| formula | symmetry | system | experimental value | method | remark | result |
|---|---|---|---|---|---|---|
| chalcopyrite MgSiP2 | I-42d | +1% uniaxial strain along [110] | - | r2SCAN | - | total energy per atom referenced to zero strain 0.544 meV per atom; uniaxial tensile stress (negative in compression) 0.833 GPa |
| Be₃Hg₂ZnS₆ | P3m1 | - | - | SevenNet-l3i5+D3(BJ) (machine-learned potential) | - | enthalpy of formation -0.7 eV per atom |
| VMoAs₂ | P3̄m1 | - | - | LAK | - | DOS within ~0.2 eV of EF 0.560 states/eV per atom; average vF 3.316 10⁵ m/s |
| zincblende cadmium oxide | - | under 9 GPa | CdO (Fm-3m) at ambient pressure: optical gap = 2.5 eV | HSE06 | - | calculated bandgap 1.0 eV |
| dimanganese boride | I4/mcm | biaxially strained by +2% in the (100) plane | - | HSE06 | without LO-TO splitting | ω_max(Γ) 623 cm^-1 |
| In₂GaAsPSb | Cm | - | - | SOGGA | - | min. optical phonon freq. at Γ (imag. as negative) 43.40 cm^-1 |
| SrRu2GeAs | I4mm | +3% biaxial strain in the (001) plane | - | r2SCAN | - | cell volume per atom 20 Å3/atom |
| TiAlC | P4/nmm | - | - | PET-MAD-S 1.6 (machine-learned potential) | - | G_VRH 108.8 GPa; Hill Young's modulus EH 265.7 GPa; elastic constant C11 305.4 GPa; elastic constant C12 88.31 GPa; elastic constant C13 100.4 GPa; elastic constant C33 247.5 GPa |
| Zr₃MnO | Pm3̄m | uniaxially strained by -1% along [110] | - | r2SCAN | - | magnetization M 0.6 Bohr magnetons per atom |
| MgFe₂O₃ | Immm | - | - | PBEsol+SOC | - | magnetization M 1.3 Bohr magnetons per atom |
| B₂Al₃As₅ | I4̄m2 | - | - | HSE06 | - | cell volume per atom 19 Å3/atom |
| Ba₂IrO₆ | Fm3̄m | - | - | PBEsol | - | bulk modulus B0 65 GPa |
| Cs₂LaBiS₄ | P2/m | - | - | vdW-DF-cx | - | cell volume per atom 31 Å3/atom |
| Ca₂PtO₄ | Imma | - | - | PBEsol | doubtful | total (electronic + ionic) dielectric constant 10 |
| CaN₆ | Fddd | - | - | r2SCAN | - | cell volume per atom 13 Å3/atom |
| Pb₂CdSnSe₄ | P2/m | - | - | rev-vdW-DF2 | doubtful: it includes the strain energy of another functional's geometry | enthalpy of formation -0.5 eV per atom |
| Y₃Hf₂ZrP₆ | C2/m | - | - | BEEF-vdW | - | enthalpy of formation -1.5 eV per atom |
| WSi | P4/nmm | uniaxial strain ∥ [100]: +2%, transverse dimensions constant | - | HSE06 | - | min. optical phonon freq. at Γ (imag. as negative) 169.6 cm^-1 |
| BeCd₂Zn₃Te₆ | P3m1 | - | - | PET-OMat-S (machine-learned potential) | - | enthalpy of formation -0.4 eV per atom |
| CuAgIn₂Se₂Te₂ | P1 | +0.75% shear, axes [010] and [100] | - | MACE-MPA-0 (machine-learned potential) | - | total energy per atom referenced to zero strain 0.114 meV per atom; shear stress component 0.163 GPa |
| RbYIn₂F₆ | R3 | under 1.5 GPa | - | PBEsol | - | lattice constant a 6.632 Å; c lattice constant 14.91 Å; mass per unit volume 4.542 g cm⁻³; mean nearest-neighbor separation 2.296 Å; shortest center-to-vertex distance in the F coordination polyhedron 2.135 Å; maximum first-shell F–neighbour separation r_max 2.438 Å |
| TiZrInGa | P4mm | - | - | OFR2 | - | enthalpy of formation -0.4 eV per atom |
| InGa3AsSb3 | Cm | at 6 GPa | - | PET-MAD-S 1.6 (machine-learned potential) | without LO-TO splitting | ω_max(Γ) 200 cm^-1 |
| NiInSn | Ima2 | - | - | r²SCAN+rVV10 | doubtful | DOS within ~0.2 eV of EF 0.471 states/eV per atom |